{"formula": "Ca1 Te3 Tl4", "sg": "I4/mcm", "case": "temperature: 300, bands: hse06, carriers: holes, doping: 19", "xc": "strained cells' levels (r2SCAN, without spin-orbit coupling)", "hole deformation potential Ξ_h [eV]": 3.3}
{"formula": "Ba1 O5 Sn2", "sg": "Pbam", "case": "wavelength: 266, thickness: 1000, diameter: 30, bias: 2, gap: HSE06, bands: semilocal, hole mobility: 0.75", "xc": "HSE06, with r2SCAN's spin-orbit correction", "remark": "with an input set by hand", "calculated photodiode E_g [eV]": 3.22}
{"formula": "Ga1 In6", "sg": "P21/c", "xc": "r2SCAN", "spectral bandwidth of optical hyperbolicity [eV]": 0.00, "chroma C*": 0.0, "lightness L*": 94, "a* (+ red, − green)": 0.00, "b*": 0.0, "lowest principal plasma energy [eV]": 4.64}
{"formula": "Cu1 S2", "sg": "R3m", "xc": "r2SCAN", "square root of the Fermi-surface average of v_F² [10⁵ m/s]": 4.93, "ω_p,a [eV]": 4.13, "intraband plasma frequency for b-axis polarisation [eV]": 4.13, "Drude plasma frequency for E ∥ c [eV]": 3.67}